compound & symmetry & method & result \\
\hline
TaNbSe & P4/nmm & optB86b-vdW & density 10.42 g/cm³; energy above competing phases -7 meV/atom; states at Fermi level 0.60 per eV per atom \\
K$_{4}$LiNb$_{3}$O$_{10}$ & No. 8 & r2SCAN & density 3.33 g/cm³; cohesive energy 5.47 eV/atom \\
Ba$_{9}$Nb$_{2}$O$_{24}$P$_{4}$ & No. 164 & r2SCAN & density 5.27 g/cm³; energy above competing phases 30 meV/atom; cohesive energy 6.03 eV/atom \\
La$_{4}$Th & No. 164 & r2SCAN & density 7.21 g/cm³; cohesive energy 4.32 eV/atom \\